DFT results

ScSi (space group Cmcm), 0.2 at.% excess Sc by PBEsol + transition-state theory with r2SCAN vibrations (remark: the same calculation in r2SCAN missed its lab check on diffusion in compounds; a lower path may exist) → Arrhenius activation energy at 300 °C of the net-transport (not tracer) diffusivity of whole formula units (along c) 1.88 eV, log10 of the net-transport (not tracer) diffusivity of whole formula units in cm²/s at 100 °C (along c) -28.7, log10 of the net-transport (not tracer) diffusivity of whole formula units in cm²/s at 300 °C (along c) -19.9, log10 of the net-transport (not tracer) diffusivity of whole formula units in cm²/s at 400 °C (along c) -17.4
clean surface of InGaZnO4 in the amorphous phase, C atom (bonded to H and 2 C; one of 5 alike) of intact adsorbed aniline, coverage 0.86 × 10¹⁴ cm⁻² by HSE06 ΔSCF on r2SCAN+rVV10 geometries (remark: its lab check passed, but had no case like this; one small patch, and a learned potential made the glass) → core-level C 1s binding energy (from the vacuum level of the adsorbate-free surface, calibrated to one measured line) 290.95 eV
the aqueous reaction HCl + Ge(OH)3(OGeF2(OH)) → GeF2Cl(OH) + Ge(OH)4, undissociated molecules at 1 mol/L in pure water, no explicit solvent by ωB97M-V/SMD//B3LYP-D4 (remark: checked against only a few measurements) → Gibbs energy of reaction at 25 °C -22.8 kJ/mol, electronic energy of reaction -17.6 kJ/mol
P42/nmc tetragonal ZrO2, Sc on 6.25% of cation sites, compensating O vacancies on 1.56% of O sites, ε_xx = ε_yy = +1% referred to the polar phase's (001) plane, this phase's own lowest-energy orientation, one SQS realization, Zr30Sc2O63 by r2SCAN+rVV10 → density 5.802 g/cm³, effective polar phonon frequency 175 cm-1
wurtzite ZnO doped with Ga (8.33% of cation sites), charge-compensated by cation vacancies (4.17% of cation sites), σ = 0, single SQS configuration, Zn42Ga4O48 by DFT-r2SCAN (remark: not checked against measurements) → static permittivity perpendicular to c (at fixed strain) 8.76, static permittivity along c (at fixed strain) 10.05
Ge(100)-(2×1) with one OH and one H per dimer, all OH on the same side of the dimer row, reaction O-H* + Hf(NMe2)4 → O-Hf(NMe2)3* + HNMe2 (first ligand exchange), 1.28 nm² surface cell by HSE06-D3(BJ)//r2SCAN+rVV10 with a ωB97M-V cluster correction (remark: not checked against measurements) → adsorption energy before reaction (negative if bound) -1.44 eV, reaction energy (from the separated reactants to the separated products) -1.59 eV, reaction energy (from the separated reactants to the adsorbed products, before desorption) -2.82 eV, desorption energy of the gaseous product 1.23 eV
hydroxylated bixbyite In2O3(111) surface with a bridging OH density of 3.4 nm⁻², reaction OH* + aniline → NHPh* + H2O (surface group's replacement), 1.78 nm² surface cell by r2SCAN+rVV10 (remark: the product isn't quite the equation's) → zero-point correction to the reaction energy (from the separated reactants to the separated products) -0.08 eV
reaction Cu(dmap)2* + H* → Cu(dmap)* + Hdmap* on Cu(111), Hdmap: 1-dimethylamino-2-propanol, dmap: 1-dimethylamino-2-propoxide by r2SCAN+rVV10//rev-vdW-DF2 (remark: the same calculation in rev-vdW-DF2 missed its lab check; the saddle is only one stage's, and another may be higher; DFT didn't follow the whole path) → activation barrier from the separately adsorbed reactants 0.90 eV
zinc-blende aluminium arsenide, substitutional Ta on the Al site, at the chemical-potential limit giving the lowest formation energy, Δμ(Ta) = -0.38 eV, Δμ(Al) = -0.37 eV (elemental references) by r2SCAN with HSE06 band edges (remark: not checked against measurements) → formation energy with Fermi level at valence band top (charge +2) 1.16 eV, formation energy with Fermi level at valence band top (charge +1) 1.72 eV, formation energy with Fermi level at valence band top (charge 0) 2.79 eV, formation energy with Fermi level at valence band top (charge -1) 5.12 eV, formation energy with Fermi level in mid gap 2.77 eV
reaction AlH2(Me-amd)* → AlH(Me-amd)* + H* on Ir(111), Me-amd: N,N'-dimethylacetamidinate by optB88-vdW//rev-vdW-DF2 (remark: the same calculation in rev-vdW-DF2 missed its lab check; a bond is so stretched that an adsorbate may be little more than its pieces) → activation barrier from the adsorbed reactant 0.12 eV
antipolar orthorhombic (Pbca) ZrO2 with Al on 3.12% of the cation sites, Gd on 3.12% of the cation sites and compensating vacancies on 1.56% of the O sites, stress-free, one quasi-random Zr30AlGdO63 cell by HSE06 on r2SCAN+rVV10 geometries (remark: not checked against measurements; 4f levels left out) → highest filled level relative to the polar Pca21 phase's (aligned at the anions) -0.12 eV, lowest empty level relative to the polar Pca21 phase's (aligned at the anions) 0.08 eV
CH3CH2O adsorbed on Ru(0001) precovered with 1.9 (Cp) per nm², 1.59 nm² cell by RPBE//rev-vdW-DF2 (remark: the same calculation in rev-vdW-DF2 missed its lab check on clean surfaces) → formation energy (against CH4(g), H2O(g) and H2(g)) 2.17 eV
chlorine incorporated in place of oxygen in an amorphous oxide of In, Ga and Zn in the atomic ratio 1:2:1, oxygen position formerly bound to gallium (1.85 Å), zinc (1.94 Å) and indium (2.27 Å) by DFT-HSE06 (remark: a learned potential made the glass; not checked against measurements; one site in one model) → transition level below conduction band (+1/-1) -0.69 eV
zinc-blende GaAs (space group F-43m), Cr on Ga's site, charge -1, 4 unpaired electrons, no free-carrier scattering by HSE06 (partly with r2SCAN force constants) + T-matrix and Boltzmann transport (remark: the same calculation in r2SCAN missed its lab check on dopants that give free carriers; the defect's scattering is probably a little low; leaves out scattering by the defect's spin or reorientation; rough, as its electronic state depends on the k-points) → threshold defect concentration (lowering the lattice thermal conductivity at 300 K by 10%) 1.9e+18 cm⁻³, threshold defect concentration (lowering the lattice thermal conductivity at 300 K by 50%) 5e+19 cm⁻³
amorphous HfO2 surface with OH at an areal density of 6.7 nm⁻², surface O atom (bonded to H and Hf, and to Al of the adsorbate; donating an H bond to O; 1.1 Å below the adsorbate-free surface's top heavy atom) beside intact adsorbed AlMe2Cl, coverage 0.84 × 10¹⁴ cm⁻² by r2SCAN on r2SCAN+rVV10 geometries (remark: one small patch, and a learned potential made the glass) → Bader charge of O (ground state) -1.56 e, Bader charge of O (with the core hole, counting its charge) -0.95 e
the reaction BH2F* → BH2* + F* on Rh(111) by r2SCAN+rVV10//rev-vdW-DF2 (remark: the same calculation in rev-vdW-DF2 missed its lab check; the path may rise further; only an estimate, as no saddle converged; the slab's lower magnetic state isn't used; the top lies below the separated reactants or products) → activation barrier from the adsorbed reactant -0.01 eV, energy of the transition state relative to the gas-phase reactant -0.14 eV
bulk InAs (F-43m) in which 1.56% of the arsenic sites are occupied by sulfur (impurity density 2.8×10²⁰ cm⁻³), neutral dopant repeated periodically, cell clamped at the dopant-free r2SCAN+rVV10 lattice, SO coupling ignored by TASK on r2SCAN geometries (remark: not checked against measurements) → shift of the valence band edge on doping (aligned at the host's cores) -0.033 eV, spectral weight kept by the valence band edge 98 %, share of the valence band edge on S 0.4 %, shift of the conduction band edge on doping (aligned at the host's cores) -0.060 eV, spectral weight kept by the conduction band edge 99 %, share of the conduction band edge on S 0.9 %
YPb2 (space group Cmcm), at the r2SCAN equilibrium geometry, lattice constants ordered c < a < b by HSE06 + Boltzmann transport with a constant mean free path (remark: not checked against measurements) → transverse orbital magnetoresistance Δρ/ρ (averaged over three axes, with field times mean free path at 100 T nm) 2.9 %, transverse orbital magnetoresistance Δρ/ρ (averaged over three axes, with field times mean free path at 1000 T nm) 60 %, longitudinal orbital magnetoresistance Δρ/ρ (averaged over three axes, with field times mean free path at 100 T nm) 1.5 %, longitudinal orbital magnetoresistance Δρ/ρ (averaged over three axes, with field times mean free path at 1000 T nm) 28 %
transition state of the gas-phase reaction HfCpCl3 + cyclo[CH2SiH2CH2SiH2] → Hf(CH2SiH2CH2SiH2(cyclo[CHCHCHCHCH]))Cl3, singlet path; second reactant: a molecular model of a carbosilane ring of two Si; surface modeled: a low-k organosilicate by ωB97X-D3(BJ) (remark: another of the model's groups binds in the highest saddle, which may lie too low) → Hf-C distance (breaking bond) 2.44 Å, Hf-C Mayer bond order (breaking bond) 0.80, Si-C distance (breaking bond) 2.08 Å, Si-C Mayer bond order (breaking bond) 0.67, Hf-C distance (forming bond) 2.44 Å, Hf-C Mayer bond order (forming bond) 0.46
an intermediate of the gas-phase ligand exchange NbBr5 + AlCl3 → NbBr4Cl + AlBrCl2, singlet, with both the old and the new bonds by ωB97M-V//ωB97X-D3(BJ) (remark: not checked against measurements) → enthalpy at 298 K relative to the separated reactants -95.1 kJ/mol
the a fault with a vector of about [0.32 -0.5 0.18], which began as the Al-rich antiphase boundary on (1 0 1) with displacement vector 1/2[1 -1 0] in L12 Al3Sc by RPBE (remark: not checked against measurements; it slid to another displacement vector as it relaxed) → antiphase boundary energy (at the chemical potential of elemental Al) 0.365 J/m²
PtSn4 (space group Ccce), at the r2SCAN equilibrium geometry, lattice constants ordered c < a < b by LAK + Boltzmann transport with a constant relaxation time (remark: the same calculation in r2SCAN missed its lab check on Hall coefficients for a constant mean free path; a component's sign depends on the scattering that is assumed) → ordinary weak-field Hall coefficient at 295 K (negative if electron-like) (field along a) 4.58 ×10⁻¹⁰ m³/C, ordinary weak-field Hall coefficient at 295 K (negative if electron-like) (field along b) 11.3 ×10⁻¹⁰ m³/C, ordinary weak-field Hall coefficient at 295 K (negative if electron-like) (field along c) 14.5 ×10⁻¹⁰ m³/C, ordinary weak-field Hall coefficient at 295 K (negative if electron-like) (averaged over directions) 10.1 ×10⁻¹⁰ m³/C
gaseous Ga(NEt2)3, name: tris(diethylamido)gallium by binary-encounter-Bethe (BEB) theory on Hartree-Fock orbitals with an ωB97M-V threshold (remark: not checked against measurements) → peak total electron-impact ionization cross section 41.0 Å², electron energy at the peak of the ionization cross section 77 eV
surface reaction WF2(ads) + H(ads) → WF(ads) + HF(ads) on W(110) by r2SCAN+rVV10//rev-vdW-DF2 (remark: this method puts whole depositions too far uphill) → reaction energy (each species adsorbed separately) 2.04 eV
amorphous ternary oxide containing indium and gallium in a mole ratio of 2 to 1, In atom (bonded to 6 O; to 7 O without the defect; 2.67 Å from the defect) at interstitial H (charge +1; as a hydroxyl; nearest metals Ga at 2.3 Å, Ga at 2.5 Å, In at 2.7 Å, In at 3.1 Å and In at 3.3 Å) by HSE06 on r2SCAN geometries (remark: such values missed their lab check, which had only other elements; a learned potential made the glass; includes a lasting rearrangement of the glass) → quadrupole coupling C_Q of ¹¹⁵In -212 MHz
the gas-phase reaction SnCl(OH)3 → SnCl(OH)2 + OH by ωB97M(2)//PBE0-D3(BJ) (remark: not checked against measurements) → bond dissociation enthalpy at 298 K 371.0 kJ/mol
bare (10-10) face of hexagonal wurtzite ZnO, ligand transfer O* + COCl2 → O-COCl* + Cl*, which hands Cl to a top Zn atom (originally bonded to 3 O), 1.34 nm² surface cell by ωB97M-V//r2SCAN+rVV10 (remark: not checked against measurements) → activation barrier (from the adsorbed state) 0.11 eV, transition-state energy (relative to the separated reactants) -0.72 eV, reverse barrier 2.53 eV, overall barrier (largest rise from any state to a later one) 0.11 eV
the aqueous conversion of [NbOF3(OH)2]²⁻ (octahedral, singlet) to [NbO2F3]²⁻ (trigonal bipyramidal, singlet), balanced by liquid water by r2SCAN-D4/SMD//B3LYP-D4 with no outer waters (remark: not checked against measurements) → standard Gibbs energy change at 25 °C 11.6 kJ/mol
polar orthorhombic (Pca21) Hf0.5Zr0.5O2 with Gd on 6.25% of the cation sites and compensating vacancies on 1.56% of the O sites, zero pressure, single Hf15Zr15Gd2O63 SQS realization, lowest switching path found with all atoms free to move independently, 32 f.u. by r2SCAN+rVV10 (remark: 4f levels left out) → volume per cation site (at the transition state) 33.96 Å³, computed band gap (at the transition state) 4.2 eV
Zr5Sb3P (space group P63/mcm), DFT-r2SCAN optimised crystal structure by r2SCAN + spin-orbit coupling → product ρλ of resistivity and mean free path (constant mean free path, along a) 25.2 ×10⁻¹⁶ Ω m², product ρλ of resistivity and mean free path (constant mean free path, along c) 15.3 ×10⁻¹⁶ Ω m², product ρλ of resistivity and mean free path (constant mean free path, from the conductivity's mean over directions) 20.8 ×10⁻¹⁶ Ω m²
adlayer of iPr-dad on Al/Ni-terminated NiAl(110), 1.64 nm² cell, iPr-dad: 1,4-diisopropyl-1,4-diazabutadiene by rev-vdW-DF2 (remark: at best metastable in rev-vdW-DF2; a forced packing, past saturation) → work function (3.0 per nm²) 3.40 eV, mean Bader charge per adsorbate (3.0 per nm²) -1.30 e
polar orthorhombic (Pca21) ZrO2 with Y on 6.25% of the cation sites and compensating vacancies on 1.56% of the O sites, film orientation (001), +2% biaxial strain, Zr30Y2O63 simulation cell, one quasi-random structure by DFT-PBEsol (remark: not checked against measurements) → mean static permittivity (at fixed strain) 29.0, static permittivity normal to the film (at fixed strain) 30.6, mean optical permittivity 5.41, static permittivity along the long axis a (at fixed strain) 23.8, static permittivity along b (at fixed strain) 32.7, static permittivity along the polar axis c (at fixed strain) 30.6